r2SCAN+rVV10 predicts that SrCa4Te5 (space group I4/mmm) has an average QTAIM atomic volume of Sr of 19.4 Å3, an average QTAIM atomic volume of Ca of 15.0 Å3 and an average QTAIM atomic volume of Te of 50.2 Å3. DFT (r2SCAN) predicts that Cr<sub>5</sub>Rh<sub>6</sub>Ge (space group Immm, orthorhombic) has an average QTAIM atomic volume of Cr of 10.3 Å3, an average QTAIM atomic volume of Rh of 16.6 Å3 and an average QTAIM atomic volume of Ge of 12.2 Å3. hybrid DFT (HSE06) predicts that CoTi3V2(PO4)6 (space group P1) has a theoretical lowest direct bandgap of 1.73 eV. DFT (r2SCAN) predicts that ZnCrO<sub>4</sub> (zinc chromate) (space group P2<sub>1</sub>/c, monoclinic) has an absolute value of the nuclear quadrupole coupling constant of chromium of 8.67 MHz and a highest zero-field quadrupole resonance frequency of the Cr nuclei of 4.87 MHz. DFT (r2SCAN) predicts that NaTlS<sub>2</sub> (space group R-3m, rhombohedral) has an electron DOS effective mass of 0.93 m_e, a N<sub>c</sub> at 300 K of 2.2e+19 cm⁻³, an energy difference between the first and second conduction bands of 3.50 eV, an effective mass of holes of 1.6 m_e, a hole DOS effective mass of 5.1 m_e and an effective density of states in the valence band at 300 K of 2.9e+20 cm⁻³. DFT (r2SCAN) gives Y3Pd3Ga2 (space group Cmcm) an average QTAIM atomic volume of Y of 16.5 Å3, an average QTAIM atomic volume of Pd of 25.8 Å3 and an average QTAIM atomic volume of Ga of 18.8 Å3. r2SCAN with spin–orbit coupling gives WCr2Rh9 (space group R3m) a MAE/V of -0.38 MJ/m³ and an E<sub>MAE</sub> of -0.20 meV per magnetic atom. DFT (r2SCAN) gives VMn2Si6 (space group C222) an absolute value of the nuclear quadrupole coupling constant of manganese of 12.5 MHz and a highest zero-field quadrupole resonance frequency of the Mn nuclei of 3.60 MHz. DFT (r2SCAN) gives IrZn<sub>13</sub> (space group C2/m, monoclinic) (remark: metallic, and in good metals electrons carry most of the heat) a Pugh's ratio B/G of 2.30, a longitudinal elastic wave velocity (v<sub>l</sub>) of 4.46 km s⁻¹, a transverse acoustic velocity of 2.34 km s⁻¹, an average sound velocity of 2.62 km s⁻¹, a θ<sub>D</sub> of 321 K and a minimal lattice thermal conductivity (k<sub>min</sub>) of 0.86 W/(m K). DFT (r2SCAN) predicts that Ca<sub>2</sub>PtGa<sub>2</sub> (space group C2/m, monoclinic) has a Pt–Ga nearest-neighbor distance of 2.53 angstrom, a Ca–Pt nearest-neighbor distance of 3.06 angstrom and a Ca–Ga nearest-neighbor distance of 3.10 angstrom. DFT (r2SCAN) predicts that BaCuScSeS<sub>2</sub> (space group Cmcm, orthorhombic) has a ΔH<sub>f</sub> of -1.8 eV atom⁻¹. DFT (r2SCAN) predicts that Sc<sub>8</sub>AsP<sub>3</sub>Te<sub>3</sub> (space group R-3m, rhombohedral) has an ε<sub>2</sub>^inter(3 eV) of 12 and an ε<sub>2</sub>^inter(5 eV) of 8.4.